Computed values

Q: What does r2SCAN+rVV10 give for a slab model of the orthorhombic Pca21 HfO2 (011) surface (free-standing, 8 cation layers) (polar axis c, with 2 × (O replaced by 2 F) on each face per 37 Å² cell) (remark: not checked against measurements)?
A: The interlayer spacing between cation layers 7 and 8 (numbered from the positively polarized surface) is 1.766 Å.

Q: What does r2SCAN+rVV10 give for an m-Hf0.5Zr0.5O2 (111) slab in vacuum (P21/c, 8 cation layers) (Hf and Zr in alternate planes, with 4 H2O taken up on each face per 49 Å² cell) (remark: not checked against measurements; sensitive to the arrangement of H)?
A: The vertical distance from cation layer 7 to cation layer 8, counted from the face where the vacuum level is higher is 2.832 Å.

Q: What does r2SCAN+rVV10 give for a slab model of the orthorhombic Pca21 ZrO2 (101) surface (free-standing, 8 cation layers) (polar axis c, with 3 H2O taken up on each face per 37 Å² cell) (remark: not checked against measurements; it may have no barrier to the lower form; only metastable)?
A: The interlayer spacing between cation layers 7 and 8 (numbered from the positively polarized surface) is 1.879 Å.